Task: estimate the r2SCAN+rVV10 result for C12H9AgN4O3 (P-1).
Answer: energy of formation -0.1 eV/atom

Q: What does r2SCAN+rVV10 give for C16H17BrClNO2 (P-1)?
A: The energy of formation is -0.2 eV/atom.

Task: estimate the r2SCAN result for Nb4CuP (P4/mcc).
Answer: energy of formation -0.4 eV/atom

Q: What does r2SCAN give for calcium dodecahydro-closo-dodecaborate (CaB12H12) (C2/c)?
A: The energy of formation is -0.4 eV/atom.

Task: estimate the r2SCAN result for KTl3(SeO3)2 (P-3m1).
Answer: energy of formation -1.1 eV/atom

Q: What does r2SCAN give for Y2Pd5Ga3 (Cmc21)?
A: The energy of formation is -0.8 eV/atom.

Q: What does r2SCAN+U give for ZnCoO5P (P-1)?
A: The energy of formation is -1.9 eV/atom.

Q: What does r2SCAN give for In3Pt2ScY2 (Amm2)?
A: The energy of formation is -1.0 eV/atom.